Simulation summary

* TaPrO4 (P21/c, no. 14): r²SCAN (remark: 4f moments left out) magnetic moment per atom 0.00 μ_B/atom
* Ta4SeS (P4mm): r²SCAN+rVV10 magnetic moment per atom 0.00 μ_B/atom
* Y12RbGe10Te2 (Cmmm, no. 65): r²SCAN magnetic moment per atom 0.00 μ_B/atom
* AlMgBaLiGeN4 (I-4, no. 82): r²SCAN magnetic moment per atom 0.00 μ_B/atom
* In10MgSe10S6 (Pnnm, no. 58): r²SCAN+rVV10 magnetic moment per atom 0.00 μ_B/atom
* SnMg2Te2I2 (R-3m, no. 166): r²SCAN+rVV10 magnetic moment per atom 0.00 μ_B/atom
* TiZrBe2Te2 (Amm2, no. 38): r²SCAN+rVV10 magnetic moment per atom 0.00 μ_B/atom
* orthorhombic BaF2 (Pnma, no. 62): r²SCAN magnetic moment per atom 0.00 μ_B/atom
* AlCsOTe (Cmcm, no. 63): r²SCAN+rVV10 magnetic moment per atom 0.00 μ_B/atom
* Sr2RbNCl2 (P-3m1, no. 164): r²SCAN+rVV10 magnetic moment per atom 0.00 μ_B/atom
* NiFe4Sb4 (I4/m, no. 87): r²SCAN magnetic moment per atom 1.20 μ_B/atom
* olivine-type Cd2GeO4 (Pnma, no. 62): HSE06 magnetic moment per atom 0.00 μ_B/atom